Calculated properties

HISS predicts that CaSb3 [No. 12] has an electronic DOS in a window of about ±0.4 eV centered on the Fermi energy of 0.102 states/eV per atom.